DFT results

tantalum niobium silicide (TaNb2Si2) (#127), (100)-oriented surface, 13.4 Å film; GGA-PBEsol; vacuum work function 4.3 eV
potassium sodium lithium sulfide (KNaLi2S2) (#99), substitutional Ba impurity at the K site, 1 in 4; AM05 (remark: doubtful: it includes the strain energy of another functional's geometry); substitution energy E_sub 0.3 eV